Calculated properties

According to HSE06 hybrid DFT, Ba5Nb4O15 (P-3m1) (temperature: 300) has a lattice thermal conductivity in its best direction at 300 K by the Boltzmann equation in HSE06 of 2.35 W/(m K), a mean lattice thermal conductivity with one isotope of each element at 300 K by the Boltzmann equation in HSE06 of 2.09 W/(m K), a share of the heat-carrying phonons' scattering that is by four-phonon collisions at 300 K by the Boltzmann equation in HSE06 of 11.0 %, a free path beyond which half of the heat is carried at 300 K by the Boltzmann equation in HSE06 of 11.8 nm, a lattice thermal conductivity along a at 300 K by the Boltzmann equation in HSE06 of 2.35 W/(m K) and a lattice thermal conductivity along b at 300 K by the Boltzmann equation in HSE06 of 2.35 W/(m K).
At the HSE06+D3 level, tetragonal HgZnSn₂As₄ (I-4, tetragonal) (temperature: 300) (remark: k-mesh untested) shows a lattice thermal conductivity in its best direction at 300 K by the Boltzmann equation in HSE06 of 4.83 W/(m K), a mean lattice thermal conductivity with one isotope of each element at 300 K by the Boltzmann equation in HSE06 of 4.66 W/(m K), a lattice thermal conductivity along a at 300 K by the Boltzmann equation in HSE06 of 4.83 W/(m K), a lattice thermal conductivity along b at 300 K by the Boltzmann equation in HSE06 of 4.83 W/(m K) and a lattice thermal conductivity along c at 300 K by the Boltzmann equation in HSE06 of 4.12 W/(m K).
At the HSE06 hybrid DFT level, monoclinic BiSc₃S₆ (P2₁/m, monoclinic) (temperature: 300) shows a lattice thermal conductivity in its best direction at 300 K by the Boltzmann equation in HSE06 of 2.53 W/(m K), a mean lattice thermal conductivity with one isotope of each element at 300 K by the Boltzmann equation in HSE06 of 1.67 W/(m K), a share of the heat-carrying phonons' scattering that is by four-phonon collisions at 300 K by the Boltzmann equation in HSE06 of 9.6 %, a free path beyond which half of the heat is carried at 300 K by the Boltzmann equation in HSE06 of 5.3 nm, a lattice thermal conductivity along a at 300 K by the Boltzmann equation in HSE06 of 1.03 W/(m K) and a lattice thermal conductivity along b at 300 K by the Boltzmann equation in HSE06 of 2.53 W/(m K).
According to HSE06 hybrid DFT, rock-salt MnO (Fm-3m) (temperature: 300) (remark: without scattering by spins) has a lattice thermal conductivity in its best direction at 300 K by the Boltzmann equation in HSE06 of 12.82 W/(m K), a mean lattice thermal conductivity with one isotope of each element at 300 K by the Boltzmann equation in HSE06 of 12.83 W/(m K), a lattice thermal conductivity along a at 300 K by the Boltzmann equation in HSE06 of 12.82 W/(m K), a lattice thermal conductivity along b at 300 K by the Boltzmann equation in HSE06 of 12.82 W/(m K) and a lattice thermal conductivity along c at 300 K by the Boltzmann equation in HSE06 of 12.82 W/(m K). Experimentally, MnO (Fm-3m) has a thermal conductivity of 11 W/(m K) (298 K).
At the HSE06 hybrid DFT level, rhombohedral BaZr(BO₃)₂ (R-3c, rhombohedral) shows a lattice thermal conductivity in its best direction at 300 K by the Boltzmann equation in HSE06 of 2.43 W/(m K).
According to HSE06 hybrid DFT, orthorhombic GeO (P2₁2₁2₁, orthorhombic) has a lattice thermal conductivity in its best direction at 300 K by the Boltzmann equation in HSE06 of 2.85 W/(m K) and a rise in the lattice thermal conductivity in HSE06 at 300 K with one isotope of each element of 1.57 %.
At the HSE06 hybrid DFT level, monoclinic Ag₂CdSiS₄ (Pc, monoclinic) (temperature: 300) shows a lattice thermal conductivity in its best direction at 300 K by the Boltzmann equation in HSE06 of 0.75 W/(m K), a mean lattice thermal conductivity with one isotope of each element at 300 K by the Boltzmann equation in HSE06 of 0.70 W/(m K), a share of the heat-carrying phonons' scattering that is by four-phonon collisions at 300 K by the Boltzmann equation in HSE06 of 23.2 %, a free path beyond which half of the heat is carried at 300 K by the Boltzmann equation in HSE06 of 50.6 nm, a lattice thermal conductivity along a at 300 K by the Boltzmann equation in HSE06 of 0.69 W/(m K) and a lattice thermal conductivity along b at 300 K by the Boltzmann equation in HSE06 of 0.65 W/(m K).
According to HSE06 hybrid DFT, CoScTe (F-43m) (temperature: 300) has a lattice thermal conductivity in its best direction at 300 K by the Boltzmann equation in HSE06 of 16.81 W/(m K), a mean lattice thermal conductivity with one isotope of each element at 300 K by the Boltzmann equation in HSE06 of 17.65 W/(m K), a share of the heat-carrying phonons' scattering that is by four-phonon collisions at 300 K by the Boltzmann equation in HSE06 of 4.7 %, a free path beyond which half of the heat is carried at 300 K by the Boltzmann equation in HSE06 of 45.5 nm, a lattice thermal conductivity along a at 300 K by the Boltzmann equation in HSE06 of 16.81 W/(m K) and a lattice thermal conductivity along b at 300 K by the Boltzmann equation in HSE06 of 16.81 W/(m K).
According to HSE06 hybrid DFT, MgHgS2 (P-4m2) (temperature: 300) has a lattice thermal conductivity in its best direction at 300 K by the Boltzmann equation in HSE06 of 4.11 W/(m K), a mean lattice thermal conductivity with one isotope of each element at 300 K by the Boltzmann equation in HSE06 of 3.54 W/(m K), a share of the heat-carrying phonons' scattering that is by four-phonon collisions at 300 K by the Boltzmann equation in HSE06 of 27.0 %, a free path beyond which half of the heat is carried at 300 K by the Boltzmann equation in HSE06 of 13.7 nm, a lattice thermal conductivity along a at 300 K by the Boltzmann equation in HSE06 of 4.11 W/(m K) and a lattice thermal conductivity along b at 300 K by the Boltzmann equation in HSE06 of 4.11 W/(m K).
According to HSE06 hybrid DFT, orthorhombic RbErZnSe₃ (Cmcm, orthorhombic) has a lattice thermal conductivity in its best direction at 300 K by the Boltzmann equation in HSE06 of 1.86 W/(m K).
At the HSE06 hybrid DFT level, tetragonal BaCu₂O₂ (I4₁/amd, tetragonal) shows a lattice thermal conductivity in its best direction at 300 K by the Boltzmann equation in HSE06 of 2.79 W/(m K) and a rise in the lattice thermal conductivity in HSE06 at 300 K with one isotope of each element of 0.88 %.
According to HSE06 hybrid DFT, chalcopyrite CdSnP2 (I-42d) has a lattice thermal conductivity in its best direction at 300 K by the Boltzmann equation in HSE06 of 20.40 W/(m K).
According to HSE06 hybrid DFT, orthorhombic Li₄TiO₄ (Cmcm, orthorhombic) (temperature: 300) has a lattice thermal conductivity in its best direction at 300 K by the Boltzmann equation in HSE06 of 10.75 W/(m K), a mean lattice thermal conductivity with one isotope of each element at 300 K by the Boltzmann equation in HSE06 of 8.97 W/(m K), a share of the heat-carrying phonons' scattering that is by four-phonon collisions at 300 K by the Boltzmann equation in HSE06 of 8.8 %, a free path beyond which half of the heat is carried at 300 K by the Boltzmann equation in HSE06 of 24.6 nm, a lattice thermal conductivity along a at 300 K by the Boltzmann equation in HSE06 of 8.38 W/(m K) and a lattice thermal conductivity along b at 300 K by the Boltzmann equation in HSE06 of 7.53 W/(m K).
At the HSE06 hybrid DFT level, monoclinic Cd₂ZnSe₂S (Cm, monoclinic) (temperature: 300) shows a lattice thermal conductivity in its best direction at 300 K by the Boltzmann equation in HSE06 of 8.30 W/(m K), a mean lattice thermal conductivity with one isotope of each element at 300 K by the Boltzmann equation in HSE06 of 8.01 W/(m K), a share of the heat-carrying phonons' scattering that is by four-phonon collisions at 300 K by the Boltzmann equation in HSE06 of 16.7 %, a free path beyond which half of the heat is carried at 300 K by the Boltzmann equation in HSE06 of 193.5 nm, a lattice thermal conductivity along a at 300 K by the Boltzmann equation in HSE06 of 8.28 W/(m K) and a lattice thermal conductivity along b at 300 K by the Boltzmann equation in HSE06 of 8.13 W/(m K).
According to HSE06 hybrid DFT, orthorhombic Zr₃N₄ (Pnma, orthorhombic) has a lattice thermal conductivity in its best direction at 300 K by the Boltzmann equation in HSE06 of 8.62 W/(m K).
At the HSE06 hybrid DFT level, rhombohedral LuCuO₂ (R-3m, rhombohedral) shows a lattice thermal conductivity in its best direction at 300 K by the Boltzmann equation in HSE06 of 33.19 W/(m K).
According to HSE06 hybrid DFT, tetragonal Al₂CS (I-42d, tetragonal) has a lattice thermal conductivity in its best direction at 300 K by the Boltzmann equation in HSE06 of 67.26 W/(m K).
According to HSE06 hybrid DFT, AgCuGa2Te2S2 (C2) (temperature: 300) has a lattice thermal conductivity in its best direction at 300 K by the Boltzmann equation in HSE06 of 1.50 W/(m K), a mean lattice thermal conductivity with one isotope of each element at 300 K by the Boltzmann equation in HSE06 of 1.31 W/(m K), a share of the heat-carrying phonons' scattering that is by four-phonon collisions at 300 K by the Boltzmann equation in HSE06 of 18.7 %, a free path beyond which half of the heat is carried at 300 K by the Boltzmann equation in HSE06 of 43.9 nm, a lattice thermal conductivity along a at 300 K by the Boltzmann equation in HSE06 of 1.18 W/(m K) and a lattice thermal conductivity along b at 300 K by the Boltzmann equation in HSE06 of 1.24 W/(m K).
According to HSE06 hybrid DFT, tetragonal CsAcNb₂O₇ (P4/mmm, tetragonal) (temperature: 300) has a lattice thermal conductivity in its best direction at 300 K by the Boltzmann equation in HSE06 of 3.88 W/(m K), a mean lattice thermal conductivity with one isotope of each element at 300 K by the Boltzmann equation in HSE06 of 2.87 W/(m K), a share of the heat-carrying phonons' scattering that is by four-phonon collisions at 300 K by the Boltzmann equation in HSE06 of 18.0 %, a free path beyond which half of the heat is carried at 300 K by the Boltzmann equation in HSE06 of 3.0 nm, a lattice thermal conductivity along a at 300 K by the Boltzmann equation in HSE06 of 3.88 W/(m K) and a lattice thermal conductivity along b at 300 K by the Boltzmann equation in HSE06 of 3.88 W/(m K).
According to HSE06 hybrid DFT, Ti3GeO8 (P2/m) (temperature: 300, grain: 20) has a lattice thermal conductivity in its best direction at 300 K by the Boltzmann equation in HSE06 of 8.32 W/(m K), a mean lattice thermal conductivity with one isotope of each element at 300 K by the Boltzmann equation in HSE06 of 5.65 W/(m K), a share of the heat-carrying phonons' scattering that is by four-phonon collisions at 300 K by the Boltzmann equation in HSE06 of 17.3 %, a free path beyond which half of the heat is carried at 300 K by the Boltzmann equation in HSE06 of 6.5 nm, a lattice thermal conductivity along a at 300 K by the Boltzmann equation in HSE06 of 3.94 W/(m K) and a lattice thermal conductivity along b at 300 K by the Boltzmann equation in HSE06 of 8.32 W/(m K).
According to HSE06 hybrid DFT, monoclinic SiPN₃ (P2₁, monoclinic) has a lattice thermal conductivity in its best direction at 300 K by the Boltzmann equation in HSE06 of 119.29 W/(m K) and a rise in the lattice thermal conductivity in HSE06 at 300 K with one isotope of each element of 0.8 %.
According to HSE06 hybrid DFT, orthorhombic NaScSnO₄ (Pmc2₁, orthorhombic) has a lattice thermal conductivity in its best direction at 300 K by the Boltzmann equation in HSE06 of 11.96 W/(m K).
According to HSE06 hybrid DFT, orthorhombic Ba₄MgSi₂N₆ (Fddd, orthorhombic) has a lattice thermal conductivity in its best direction at 300 K by the Boltzmann equation in HSE06 of 5.01 W/(m K).
At the HSE06 hybrid DFT level, monoclinic Sb₂SiO₅ (C2/c, monoclinic) shows a lattice thermal conductivity in its best direction at 300 K by the Boltzmann equation in HSE06 of 4.73 W/(m K).